First-principles data

Compound & Space group & System & Method & Remark & Result \\
\hline
otherwise clean Si(001)-2×1 & - & band of the twist of SiH2 bonded to two Si (mixed with the motion of the slab's own bonds; one mode per cell) at the reacting site before the step SiH2* → Si* + H2(g) (bridging the two atoms of one dimer (Si and Si)), 2.4 nm² cell & rev-vdW-DF2 & not checked against measurements & IR intensity per cell with the field normal to the surface 0.0 km/mol \\
amorphous In-Ga-Zn oxide (In:Ga:Zn = 1:3:6) & - & Ga atom (neighbours O at 1.84, 1.84, 1.86 and 1.90 Å; nearest metal Ga at 3.05 Å), defect-free, quenched sample 3 & r2SCAN ΔSCF & not checked against measurements; a learned potential made the glass & Ga 2p core-level shift (CLS) from the mean Ga binding energy in the pristine film -0.15 eV \\
Al(CH3)2Cl2* → Al(CH3)Cl2* + CH3* on Al-terminated RuAl(100) & - & - & harmonic transition-state theory on r2SCAN+rVV10//rev-vdW-DF2 & the same calculation in rev-vdW-DF2 missed its lab check on barriers & log10 k_fwd (s⁻¹) at 200 °C 8.3; log10 k_fwd (s⁻¹) at 300 °C 9.3; log10 k_fwd (s⁻¹) at 400 °C 10.0; log10(k_rev/s⁻¹) at 300 °C, per site at unit coverages 7.6 \\
CF2 adsorbed on TiN(111) with a full monolayer of NH at the next N lattice sites & - & undissociated, 1.08 molecules/nm² & rev-vdW-DF2 & not checked against measurements; an idealized termination; at best metastable, as a reacted form is lower in r2SCAN+rVV10 & adsorption energy E_ads (negative = exothermic) -1.33 eV \\
methylcyclopentadienyl (MeCp) adlayer on the (211) face of rhodium & - & 1.78 nm² surface supercell & r2SCAN+rVV10//rev-vdW-DF2 & not checked against measurements; a forced packing, past saturation; the slab's lower magnetic state isn't used & average formation energy per adsorbed species at 3.9 per square nanometre, relative to CH4 and H2 in the gas phase 5.72 eV; average formation energy per adsorbed species at 4.5 per square nanometre, relative to CH4 and H2 in the gas phase 6.07 eV \\
β-Si3N4 & P63/m & Mg-for-Si substitution paired with a P-for-Si substitution, charge -1, C1 symmetry, local vibrational mode: the 4th highest of 4 found about its light atoms, mostly of atoms other than the defect's P, in a phonon gap & r2SCAN & its lab check passed, but had no case like this; further local modes may be missing & harmonic vibrational frequency 783 cm-1 \\
Yb_Li point defect in R3c LiNbO3, located at the 180° domain wall with wall plane (11-20) & - & Y-type wall, q = +2, defect at (0.25, 0.25, 0.25) in the rhombohedral cell of the paraelectric parent, 82 Å² of wall per defect & r2SCAN+rVV10 & - & distance from Yb to its nearest bonded neighbor at the lowest-energy domain-wall site 2.12 Å; net atomic charge of Yb from Bader analysis, most stable site at the DW 2.18 e; distance from Yb to its nearest bonded neighbour in the preferred domain 2.13 Å; Bader partial charge of the ytterbium atom in its preferred domain 2.18 e \\
amorphous Al2O3 surface with F at an areal density of 7.2 atoms/nm² & - & Cl atom (bonded to Al of the surface) of reacted BCl3 (split into BCl2 (on O) and Cl (on Al)), areal coverage of 0.90 per square nanometer & r2SCAN ΔSCF on r2SCAN+rVV10 geometries & its lab check passed, but had no case like this; one small patch, and a learned potential made the glass; the surface is metastable, as it has a lower form; other products may be lower & Cl 2p3/2 core-electron binding energy (CEBE) from the adsorbate-free substrate's vacuum level on a scale anchored to one measured line 205.38 eV \\
missing O atom near the interface of amorphous HfO2 with amorphous In2O3 & - & 0.6 Å into the amorphous In2O3 from interface 1, total charge +1, reaction: H in the O vacancy → the vacancy + H on a nearby anion & r2SCAN + transition-state theory with a kT/h prefactor & one path at one site in one model; the products have a lower arrangement; not checked against measurements & zero-point-corrected log10 of the reverse reaction rate in s⁻¹ at 125 °C 0.5; zero-point-corrected log10 of the reverse reaction rate in s⁻¹ at 400 °C 5.8 \\
interface of fcc Cu(111) with overlying CsCl-type IrAl(110) & - & stacking from bottom to top, 12:5 coincidence cell, strain ≤ 1.7%, close-packed rows rotated by 5° from one crystal to the next & r2SCAN & this method missed its lab check; an idealized interface & Wad of the Cu/IrAl interface with Cu below 3.13 J m-2 \\
dissociation of adsorbed SiCl2OH into SiClOH* and Cl* on Si-terminated Mo3Si(110) & - & - & rev-vdW-DF2 & this method missed its lab check & activation barrier relative to the adsorbed reactant 0.29 eV \\
amorphous Ga2O3 (a-Ga2O3) & - & Ga atom (bonded to 4 O; 3.80 Å from the defect) at an O vacancy holding one H (charge +1; as H on metal; the missing O was bonded to 3 Ga; nearest metals Ga at 1.7 Å, Ga at 2.0 Å, Ga at 2.0 Å, Ga at 2.9 Å and Ga at 3.1 Å) & HSE06 on r2SCAN geometries & such values missed their lab check; a learned potential made the glass; the sign means little, as η is near 1 & ⁷¹Ga C_Q -2.9 MHz \\
tetragonal (P42/nmc) ZrO2 with Mn on 3.12% of the cation sites and compensating vacancies on 1.56% of the O sites & - & stress-free, one quasi-random Zr31MnO63 cell & PBEsol & the same calculation in r2SCAN+rVV10 missed its lab check & mean strain-clamped static permittivity, electronic plus ionic 50.8; smallest principal component of the clamped static dielectric tensor 20.7; intermediate principal component of the static permittivity tensor (clamped) 65.5; largest principal static dielectric constant at fixed strain 66.3 \\
one Mo atom on free-standing monolayer 1H-WS2 with two neighbouring S vacancies in the upper face & - & where it lands from below & r2SCAN+rVV10 & - & QB(Mo) 0.88 e; Mo magnetic moment (Hirshfeld) 3.71 μ_B; total magnetic moment 4 μ_B; shortest Mo-S distance 2.42 Å; shortest Mo-W distance 2.96 Å \\
SiHI3 adsorbed on Ru/Si-terminated CsCl-type RuSi(110) & - & - & rev-vdW-DF2 & this method missed its lab check & E_ads (negative if bound) -1.14 eV; formation energy relative to HI(g), SiH4(g) and H2(g) -3.16 eV \\
the aqueous cleavage of the Hf-N bond of Hf(OH)3-NH2 (a cluster model of the oxidised surface of a nitride of Hf) by H2O2 (keeping its O-O bond) & - & 3 further explicit waters, etchant at 1 mol/L, a path on which the metal first binds the new group & ωB97M-V/C-PCM//B3LYP-D4 & this method missed its lab check; includes the metal's uptake of water; the metal may hold too few waters & Gibbs free energy of the reactant complex relative to the separated reactants at 25 °C -173.5 kJ mol⁻¹; activation free energy from the separated reactants to the first transition state (Hf–O bond formation) at 25 °C -124.3 kJ mol⁻¹; free energy of intermediate 1 (bond not yet cleaved, new ligand other than water bound to the metal) at 25 °C with respect to the separated reactants -155.6 kJ mol⁻¹; Gibbs energy ΔG at 25 °C of transition state 2 (2 hydrogen transfers) referenced to infinitely separated reactants -129.8 kJ mol⁻¹; Gibbs energy of the 2nd intermediate with respect to the infinitely separated reactants at 25 °C (bond retained, new group other than water coordinated to the metal) -175.0 kJ mol⁻¹; Gibbs free energy at 25 °C of the 3rd activated complex (Hf-O bond making plus 2 hydrogen transfers) minus that of the isolated reactants -152.9 kJ mol⁻¹ \\